Simulation summary

α-cristobalite SiO2(101) with 4.9 single silanols per nm², reaction O-ZrI3* + NH3 → O-ZrI2(NH2)* + HI (co-reactant's ligand exchange; following O-H* + ZrI4 → O-ZrI3* + HI; the grafted Zr is bonded to one O and one OH of the surface), 1.63 nm² cell | r2SCAN+rVV10 | lower bound on the magnitude of the unstable-mode frequency at the transition state 378 cm⁻¹
(2×1) reconstruction of clean Si(001), reaction AlCl3(g) → AlCl2* + Cl* (dissociative adsorption; the two halves go to the two atoms of one dimer) at whichever two nearby dimer atoms give the lowest path (bare Si and bare Si), slab area 2.36 nm² per cell | r2SCAN+rVV10 (remark: the saddle may be that of another motion; so low a frequency is only rough) | lower bound on the magnitude of the unstable-mode frequency at the transition state 37 cm⁻¹